Simulation summary

[RPBE on rescaled PBEsol geometries] cubic Ir (Fm-3m), O adatom on the (111) surface, oxygen coverage of one atom per 8.1 Å of step, on unreconstructed vicinal (332) with terraces of width 12.5 Å and close-packed B steps exposing triangular microfacets (remark: the same calculation in r2SCAN+rVV10 missed its lab check): binding energy to the step (from its best terrace site to its best step site, positive if it gathers at steps) = 0.71 eV, change in the step energy per length (on moving the O from the terrace to the step) = -86 meV/Å, log10 of the ratio of its best step site's occupancy to its best terrace site's (dilute Boltzmann estimate at 25 °C) = 12.1, log10 of the ratio of its best step site's occupancy to its best terrace site's (dilute Boltzmann estimate at 200 °C) = 7.6, log10 of the ratio of its best step site's occupancy to its best terrace site's (dilute Boltzmann estimate at 400 °C) = 5.3